Crystal	Space group	System	Theory	Remark	Result
MgPb2	P-6m2, hexagonal	-	rev-vdW-DF2	-	electronic density of states near the Fermi level (within about 0.4 eV) 0.492 states/eV per atom
alpha-Ga4GeO8	-	V_O^{0} (next to 1 Ga and 2 Ge), 26 atoms per supercell, pure elements as reference	PBE+D3	doubtful: it includes the strain energy of another functional's geometry	energy of formation 3.9 eV
NbWS2Te2	Pm	-	r2SCAN+D3(BJ)-ATM	-	calculated band gap Eg 0.0 eV
HfZr7O16	P1, triclinic	-	PBE0@PBE	-	calculated band gap Eg 6.3 eV
Ga2AlAs2Sb	Pmn2_1, orthorhombic	(100) slab, 6.2-Å-thick slab	vdW-DF-C09	doubtful: the gap is so narrow that the bands may be crossed or inverted	calculated smallest direct gap 0.557 eV
PbCl2-type BaCl2	-	(010) slab, 4.7-Å-thick slab	GGA-PBEsol	-	E_surf 0.2 J/m²
NiAl4	I4/m, tetragonal	(110) slab, 17.3-Å-thick slab	MEAM (force field)	-	E_surf 1.3 J/m²
MoSi2C3	P3m1, trigonal	-	WC	-	formation energy per atom 0.1 eV atom⁻¹
Ag9In2Sn	P2/m, monoclinic	-	LDA (VWN)	-	electronic density of states near the Fermi level (within about 0.4 eV) 0.292 states/eV per atom
Cr2NCl	P3m1	(11-20) surface, 9.4 Å film	GGA-PBEsol	doubtful	avg. NN distance rNN 1.919 Å; slab thickness d between the centres of the outermost atoms 9.927 Å; minimum nearest-neighbour distance 1.706 Å
BaPbLaPO6	F-43m	-	MACE-MPA-0 (machine-learned potential)	doubtful: the cell and its end members may not have kept one structure	ΔH_mix relative to Ba2LaPO6 (Fm-3m) and Pb2LaPO6 (Fm-3m) -18.18 meV per atom
ZrSSe	P3m1, trigonal	two-dimensional structure, 3-layer slab	rev-vdW-DF2	doubtful	ionization potential 5.9 eV